Calculated properties

With r²SCAN, we obtain for LiCu$_{3}$ (P6$_{3}$/mmc, hexagonal) a shear modulus of 39 GPa and a Young's modulus of 105 GPa. With r2SCAN+rVV10, we obtain for Hf$_{3}$Ni$_{3}$Sb$_{4}$ (I-43d, cubic) a density of 10.88 g/cm³, an energy above competing phases of 26 meV/atom and a cohesive energy of 5.23 eV/atom. Calculations on Cs$_{3}$Mo$_{2}$O$_{8}$ (C2/c, monoclinic) with r2SCAN+U yield an energy of formation of -2.01 eV per atom. With r²SCAN, we obtain for Fe3Co3B2Te (P42/mcm) a shear modulus of 72 GPa and a Young's modulus of 183 GPa. With HSE06, we obtain for Cs4In5TaSe12 (I-42m) a theoretical band gap of 2.17 eV. Calculations on the (110) surface of YNiZn11 (C2/m) with RPBE (remark: on the YZn4 side of (110), next to Y and Zn) yield a barrier to splitting adsorbed N2 in RPBE of 2.33 eV, a barrier to splitting gaseous N2 in RPBE of 2.03 eV, an energy of N2's fragments side by side in RPBE of 0.93 eV and a transition-state energy for splitting N2 in RPBE of 2.03 eV. With r²SCAN, we obtain for KBa$_{3}$Cu$_{8}$S$_{8}$ (Pm, monoclinic) a density of 5.30 g/cm³, an energy above competing phases of 16 meV/atom, a cohesive energy of 4.10 eV/atom and a states at Fermi level of 0.35 per eV per atom. Calculations on Ca$_{3}$VO$_{4}$ (Pm-3m, cubic) with r2SCAN+U yield a largest atomic moment of 2.38 μB, a magnetisation of 0.00 T and a lead of parallel spins over the best other order of -59 meV per magnetic atom.